GaN, As-As pair (As$_{N}$–As$_{N}$), charge +1, spin 1/2, about Cs symmetry, nucleus: Ga with 4 N at 1.93 to 1.95 Å, 5.05 Å from the atom with the most spin, mean of 2 alike; HSE06; C$_{Q}$(⁶⁹Ga): -5.92 MHz; asymmetry parameter η: 0.50; Voronoi atomic spin population ρ: 0.005 electrons; spin-up minus spin-down s occupation in the atom's PAW sphere: 0.001 electrons; local p-channel spin population (PAW-sphere projection): 0.004 electrons; N$_{d}$↑ − N$_{d}$↓ in the atom's PAW sphere: 0.002 electrons
monoclinic Ga$_{2}$O$_{3}$, Li-Cl pair (Li$_{Ga}$–Cl$_{O}$), charge 0, spin 1/2, on the Ga site with 4 O at a mean 1.84 Å and the O site with 3 Ga at a mean 1.91 Å, about C1 symmetry, nucleus: Ga with 4 O at 1.83 to 1.86 Å, 3.22 Å from the atom with the most spin; HSE06 (remark: the sign means little, as η is near 1); C$_{Q}$(⁶⁹Ga): 16.3 MHz; asymmetry parameter η: 0.90